DFT results

Compound & Space group & Functional & ρ [g/cm^3] & Average distance from each atom to its closest neighbor [angstrom] & Length of lattice vector a [angstrom] & c lattice constant [angstrom] & Average nearest-neighbor distance at the 12-coordinate Ru site [angstrom] \\
\hline
Ru5Ni & P4/mmm & r2SCAN & 11.93 & 2.618 & 2.660 & 11.10 & 2.653 \\